compound, functional, decadic logarithm of the forward rate coefficient in s⁻¹ at 200 °C, decadic logarithm of the forward rate coefficient in s⁻¹ at 300 °C, decadic logarithm of the forward rate coefficient in s⁻¹ at 400 °C, "log10 kb (s⁻¹ per site, unit coverages) at 300 °C"
*CH2C → *CHC + *H over Ru(0001), harmonic transition-state theory on RPBE//rev-vdW-DF2, 4.9, 6.4, 7.4, 5.6